Simulation summary

crystal & symmetry & case & theory & result \\
\hline
CO2 & Pa-3 & (110) surface & r²SCAN+rVV10 & surface formation energy 0.15 J m⁻² \\
K$_2$O (potassium monoxide) & P4$_2$/mnm & - & a fit to the RPA's screening (on r²SCAN's bands) & screening parameter μ 1.14 Å⁻¹ \\
TiPtCu$_2$ & I-4m2 & - & r2SCAN & density 11.41 g/cm^3; E$_{hull}$ (compound itself excluded from the hull) 44 meV/atom; crystal binding energy relative to isolated atoms 5.01 eV/atom; DOS(E$_F$) 0.49 per eV per atom \\
Sr2Cu3Co2N3 & Amm2 & - & r2SCAN & density 6.15 g/cm^3; E$_{hull}$ (compound itself excluded from the hull) 78 meV/atom; crystal binding energy relative to isolated atoms 4.21 eV/atom; DOS(E$_F$) 0.34 per eV per atom \\
Cu$_2$MgSiSe$_4$ & I-4 & - & r2SCAN & bulk modulus 65 GPa \\
MnGa2Si3 & P21/c & - & r2SCAN & formation energy 0.02 eV/atom \\
Fe$_3$Co$_2$Si$_3$ & I-42d & - & r2SCAN & largest local moment 2.90 Bohr magnetons; magnetization 0.84 T; magnitude of the spin polarization at the Fermi level 85 %; E(lowest non-FM order) − E(FM) 71 meV per magnetic atom \\
ZnInHfN$_3$ & P3m1 & - & r2SCAN & density 8.43 g/cm^3; E$_{hull}$ (compound itself excluded from the hull) 54 meV/atom; crystal binding energy relative to isolated atoms 4.86 eV/atom; DOS(E$_F$) 0.01 per eV per atom \\